Simulation summary

Task: estimate the DFT (LDA) result for tetragonal ordered Hg0.75Zn0.25Te (#115) (+2.4% biaxial strain in the (001) plane).
Answer: total energy per atom referenced to zero strain 4.994 meV per atom and mean in-plane stress σ_∥ (positive = tensile) 1.005 GPa

Task: estimate the GFN1-xTB (tight binding) result for orthorhombic B3NP2 (#44) (+3% biaxial strain in the (100) plane, other dimensions held) (remark: doubtful).
Answer: electron effective mass 0.74 m_0

Task: estimate the DFT-PBEsol result for HfSi3C4 (P-4m2).
Answer: heat of formation -0.1 eV/atom

Q: What does DFT (r2SCAN) give for cristobalite-type BAsO4 (+2% biaxial strain in the (110) plane)?
A: The theoretical lowest direct band-gap energy E_dir is 5.451 eV.

Task: estimate the DFT-PBEsol result for chalcopyrite ZnSnSb2 (remark: doubtful: it includes the strain energy of another functional's geometry).
Answer: heat of formation 0.0 eV/atom

Q: What does DFT (r2SCAN) give for monoclinic GaAl2BN4 (#6)?
A: The hole effective mass (harmonic mean over directions) is 0.683 m_0.

Q: What does PET-OMat-S (machine-learned potential) give for BaNdV2O5 (P4/mmm)?
A: The average volume per atom is 14 Å³ per atom.

Task: estimate the GFN1-xTB (tight binding) result for orthorhombic GaAl3As3Sb (#44).
Answer: energy relative to the ordered R3m structure -7.934 meV per atom